With PW91, we obtain for AuAl3 in I4/mmm a calculated E_gap of 0.0 eV.

With GGA-PBEsol, we obtain for LiAgCl2 in Pmn21, #31 a cell volume per atom of 23 Å3/atom.

With revPBE, we obtain for Re2AuGa in P4/mmm, #123 a heat of formation of 0.5 eV per atom.

Calculations on aluminum orthotantalate in C2/c, #15 with HSE03 yield a calculated E_gap of 4.7 eV.

Calculations on Cd3CTe in Pmmm with PET-OMAD-S (machine-learned potential) yield a cell volume per atom of 22 Å3/atom.

Calculations on indium orthoarsenate in P3121, #152 with MACE-MPA-0 (machine-learned potential) yield an elastic constant C44 of 14.83 GPa, a Poisson's ratio (Voigt–Reuss–Hill average) of 0.234, a longitudinal acoustic velocity (polycrystalline average) of 2.996 km s⁻¹, a transverse wave speed c_T in a polycrystalline solid of 1.766 km s⁻¹ and an elastic Debye temperature θ_D of 225.1 K.

With HSE06@PBE, we obtain for SnMgGe2N4 in Cm, #8 a calculated E_gap of 1.6 eV.

Calculations on MoN in P63/mmc (+1% biaxial strain in the (0001) plane) with MACE-MPA-0 (machine-learned potential) (remark: without LO-TO splitting) yield an ω_max(Γ) of 613 cm^-1.

With AM05, we obtain for MnFe3Ni4 in P2/m (-0.75% biaxial strain in the (001) plane) a density of states N(E) averaged over approximately E_F ± 0.2 eV of 0.966 states/eV per atom, a spin polarisation near the Fermi level of 20.09 % and a max. atomic spin moment m_s of 2.439 μ_B.

Calculations on InGaSSe in P-6m2, #187 with LDA (VWN) yield a calculated E_g (direct) of 0.418 eV.

Calculations on GaTiO3 in R-3 with GGA-PBE yield a density of states N(E) averaged over approximately E_F ± 0.2 eV of 0.595 states/eV per atom.

Calculations on a 2D form of ScBiSe2Te with PW91 yield a calculated E_gap of 0.8 eV.